| Compound | Functional | Remark | Gibbs free energy of reaction at 500 K and 1 bar [kJ mol⁻¹] | Gibbs free energy of reaction at 700 K and 1 bar [kJ mol⁻¹] |
|---|---|---|---|---|
| the gas-phase reaction SiF3(NEtMe) → SiF3(NHMe) + C2H4 | ωB97M-V//PBE0-D3(BJ) | not checked against measurements | -5 | -38 |